Simulation summary

| formula | space group | case | theory | remark | result |
|---|---|---|---|---|---|
| Si$_{3}$H$_{8}$(ad) → SiH$_{3}$SiHSiH$_{3}$(ad) + H(ad) on Ni/Si-terminated NiSi(111) precovered with CO at 8.6 × 10¹⁴ cm⁻² | - | 1.16 nm² cell | rev-vdW-DF2 | this method missed its lab check on clean surfaces' barriers; the surface itself rearranges; the layer rearranges into a higher form than its reference, and a lower one may exist; the barrier may be too high, as the path starts above the reactants' lowest state | reverse activation energy relative to the separately adsorbed products 1.46 eV |
| alpha-quartz SiO$_{2}$ | P3$_{2}$21 | Ir$_{\mathrm{Si}}$, charge -1, spin 1, about C2 symmetry, nucleus: O with 1 Si at 1.60 Å and 1 Ir at 1.94 Å, 1.94 Å from the atom with the most spin, mean of 2 alike | DFT-HSE06 | the sign means little, as η is near 1 | oxygen-17 quadrupole coupling constant (QCC) 4.75 MHz; EFG asymmetry parameter η 0.98 |
| Al$_{0.75}$Sc$_{0.25}$N in the sodium chloride structure with Ca occupying 2.08% of the cation positions and O occupying 2.08% of the anion positions | - | stress-free, one quasi-random Al35Sc12CaN47O cell | DFT-r2SCAN | the same calculation in r2SCAN+rVV10 missed its lab check | energy difference from the wurtzite phase, E − E$_{wurtzite}$ 209.1 meV per formula unit |
| adsorbate-free β-Mo$_{2}$N(001) | - | etch step XeF2(g) → F (on 1 Mo) + XeF (near the surface, with no covalent bond to it) (XeF2 breaking its Xe-F bond), 1.44 nm² cell | r2SCAN+rVV10 | not checked against measurements; no saddle was found; r2SCAN+rVV10's magnetism here may be an artefact; the surface is metastable, as it has a lower form | reaction barrier with respect to the path's starting point 0.00 eV |
| W | Pm$\bar{3}$n | B$_{\mathrm{i}}$, under 1 bar each of B2H6 and H2, if no compound forms | PBEsol on rescaled r2SCAN geometries | the same calculation in r2SCAN missed its lab check on heats of solution | log10 of the boron solubility (atoms per host atom) at 100 °C -17.1; log10 of the boron solubility (atoms per host atom) at 400 °C -7.0; log10 of the boron solubility (atoms per host atom) at 800 °C -2.2 |
| Pd_2 on clean NiAl(110) | - | lowest flat-lying form | r2SCAN+rVV10 | - | smallest Pd-Pd separation within the cluster 2.82 Å; minimum distance to surface Al atoms 2.39 Å; q$_{B}$(cluster) -1.84 e; cluster net spin magnetic moment from Hirshfeld analysis 0.0 μB; cluster–support adhesion energy, E$_{adh}$ (gas-phase cluster fixed in the adsorbed geometry as reference, positive for binding) 7.35 eV |
| AlN | P63mc | ordered alloy with Sn on 1 of 8 Al sites, wurtzite structure, neutral Al7SnN8 cell of symmetry Cm, in tension along [0001], other stresses relaxed | DFT-r2SCAN | the cell distorts with no load, and only one orientation of that was followed | net magnetic moment M per 16-atom cell at tensile strain ε = 11.2% 0.91 μB; net magnetic moment M per 16-atom cell at tensile strain ε = 11.9% 0.91 μB; net magnetic moment M per 16-atom cell at tensile strain ε = 12.5% 0.92 μB |
| reaction IrCp(CO)* → Ir(CO)* + (Cp)* on Ir(211) | - | - | harmonic transition-state theory on RPBE//rev-vdW-DF2 | an adsorbate's ring lies on the surface, and has nearly left its metal; the barrier may be far too high, as the top wasn't joined to the reactant; no saddle, as the path falls straight to the products | log10(k$_{f}$/s⁻¹) at 200 °C 9.7; log10(k$_{f}$/s⁻¹) at 300 °C 10.3; log10(k$_{f}$/s⁻¹) at 400 °C 10.7 |
| gas-phase reaction of RhCl3 with (CH3)3CNH2 to form Rh((CH3)3CNH)Cl2 by proton transfer and HCl elimination | - | - | ωB97M-V//ωB97X-D3(BJ) | this method missed its lab check on transition metals' reaction enthalpies; a ground state's spin is unsure | enthalpy change of the reaction at 298 K -24.1 kJ/mol; Gibbs free energy of reaction at 100 °C and 1 bar -20.9 kJ/mol; Gibbs free energy of reaction at 200 °C and 1 bar -19.7 kJ/mol; Gibbs free energy of reaction at 300 °C and 1 bar -18.6 kJ/mol; Gibbs free energy of reaction at 400 °C and 1 bar -17.6 kJ/mol |
| P42/nmc tetragonal ZrO$_{2}$ containing 6.25% tin on the metal sites | - | clamped to the polar phase's (111) plane at -2% biaxial strain, in its own lowest orientation, one quasi-random Zr30Sn2O64 cell | DFT (LDA) | not checked against measurements | average ion-clamped dielectric constant ε$_{∞}$ 5.55 |
| clean Si(001)-2×1 | - | band of the wag of SiH2 bonded to C and Si (mixed with the rock of CH3 bonded to Si; Si-C stretch of CH3 bonded to Si; one mode per cell) at the reacting site after the step SiH3CH3(g) → SiH2CH3* + H* (at the two atoms of one dimer (bare Si and bare Si)), 2.4 nm² cell | DFT-PBEsol | the product may have lower forms | harm. freq. 639 1/cm |
| carbon substituting for silicon with added fluorine close to the interface of SiO$_{2}$ with the (0001) and (000-1) faces of 4H-SiC | - | 0.8 Å into the 4H-SiC from interface 1, the Si face, (0001), of 4H-SiC against SiO2 | DFT-HSE06 | one site in one model | net magnetic moment (spin only) in charge state 0 1 μB; highest Hirshfeld atomic spin density, on C, q = 0 0.65 μB |
| elementary step Rh(cyclo[CCHCHCHCH])(COD)* → Rh(COD)* + cyclo[CCHCHCHCH]* over Rh(100) | - | cod: 1,5-cyclooctadiene | harmonic transition-state theory on r2SCAN+rVV10//rev-vdW-DF2 | the same calculation in rev-vdW-DF2 missed its lab check on barriers; an adsorbate's ring lies on the surface, and has nearly left its metal | log10(k$_{f}$/s⁻¹) at 200 °C 5.0; log10(k$_{f}$/s⁻¹) at 300 °C 6.4; log10(k$_{f}$/s⁻¹) at 400 °C 7.4 |
| interstitial H near the interface of SiO2 on Si0.75Ge0.25(110) strained to Si | - | 0.4 Å into the amorphous SiO2 from interface 1, bonded to 1 Si at charge +1, bonded to 1 Si at charge -1 | DFT-HSE06 | one site in one model; its rebonding leaves an atom further out short of a bond; this method missed its lab check; includes rebonding | mass-weighted atomic displacement on charge capture or emission, ΔQ (+1/-1) 12.3 amu^½ Å |
| a-InZnO (In:Zn = 5:1) | - | O atom (bonded to 4 In; 2.91 Å from the defect) at an O vacancy holding two H (charge 0; as two H on metals; the missing O was bonded to 3 In; nearest metals In at 1.8 Å, In at 2.3 Å, In at 2.4 Å, In at 3.1 Å and In at 3.3 Å) | LAK on r2SCAN geometries | such values missed their lab check; a learned potential made the glass | ¹⁷O quadrupolar coupling constant C_Q -2.68 MHz |
| a-In-Ga-O (In:Ga = 1:5) containing an Cl_i defect | - | at a site where it rests at charge -1 as a chloride ion, with Cl bonded to In at 2.58 Å, Ga at 2.65 Å, Fermi level at the conduction band minimum, against ½Cl2 | HSE06 (relaxed in HSE06) | a learned potential made the glass; not checked against measurements; one site in one model | ΔE$_{f}$ (charge -1) -0.57 eV |
| monoclinic ZrO$_{2}$ | - | Hf$_{\mathrm{Zr}}$–Al$_{\mathrm{Zr}}$ center, charge 0, spin 1/2, about C1 symmetry, nucleus: O with 3 Zr at 2.03 to 2.18 Å, 2.97 Å from the atom with the most spin | DFT-HSE06 | a lower, rearranged state exists | principal component of A(¹⁷O) with the smallest absolute value 0.16 MHz; principal component of A(¹⁷O) with the second-largest magnitude 0.42 MHz; largest-magnitude principal value of the ¹⁷O hyperfine tensor -10.4 MHz; core-polarisation term of the isotropic ¹⁷O HFCC 2.87 MHz |
| a-InGaZnO (In:Ga:Zn = 1:3:6) | - | O atom (bonded to 1 In, 1 Ga and 2 Zn; 2.84 Å from the defect) at interstitial H (charge -1; as H on metal; nearest metals Zn at 1.7 Å, Zn at 1.7 Å, Ga at 2.9 Å, Zn at 3.1 Å and Ga at 3.4 Å) | LAK on r2SCAN geometries | such values missed their lab check; a learned potential made the glass; usually not the lowest form at this charge | ¹⁷O quadrupolar coupling constant C_Q -2.63 MHz |
| elementary step C$_{2}$H$_{5}$* → C$_{2}$H$_{4}$* + H* at the Hf/N-terminated (100) surface of HfN | - | - | rev-vdW-DF2 | this method missed its lab check | reaction barrier measured from the adsorbed reactant 1.11 eV |
| a-InZnO (In:Zn = 1:5) | - | Zn atom (bonded to 4 O; 3.77 Å from the defect) at an O vacancy (charge +2; the missing O was bonded to 1 In and 3 Zn; nearest metals Zn at 1.7 Å, Zn at 1.9 Å, Zn at 2.5 Å, In at 2.7 Å and Zn at 3.3 Å) | LAK on r2SCAN geometries | such values missed their lab check; a learned potential made the glass; includes a lasting rearrangement of the glass | ⁶⁷Zn C_Q -22.4 MHz |
| amorphous Ga-Zn oxide (Ga:Zn = 1:2) | - | O atom (of those within 4 Å) whose 1s level changes most at an O vacancy (charge 0) | LAK ΔSCF on r2SCAN geometries | not checked against measurements; a learned potential made the glass; some sites include a lasting rearrangement of the glass | O 1s core-level binding energy shift relative to the O average in the defect-free film, averaged over the 5 sites bonded to 1 Ga and 3 Zn -0.25 eV; avg. ΔBE(O 1s) (8 sites bonded to 4 Zn, vs. mean O BE of the defect-free film) -0.51 eV |
| an extra Ir atom in amorphous LaAlO3 | - | charge +2, mean over cells' lowest sites | DFT-r2SCAN | a learned potential made the glass | net atomic charge of Ir from Bader analysis 0.83 e; spin moment of the whole cell (N↑ − N↓) 1 μB |
| reaction CO* → C* + O* on Si-terminated NiSi$_{2}$(111) precovered with 15.6 Si per nm² | - | 1.15 nm² cell | RPBE//rev-vdW-DF2 | the surface itself rearranges; an adsorbed state may be short-lived; the barrier may be too high, as the path starts above the reactants' lowest state | reverse activation energy relative to the separately adsorbed products 1.23 eV |
| V_O–H complex near the a-Hf$_{0.5}$Zr$_{0.5}$O$_{2}$/a-SiO$_{2}$ interface | - | 0.3 Å into the amorphous Hf0.5Zr0.5O2 from interface 1 | DFT-r2SCAN | one site in one model; includes a wider rearrangement of the stack; its depth differs with its charge; not checked against measurements | H binding energy with E$_{F}$ at the conduction band edge of a-Hf$_{0.5}$Zr$_{0.5}$O$_{2}$ (free-atom reference, positive = bound) 3.65 eV |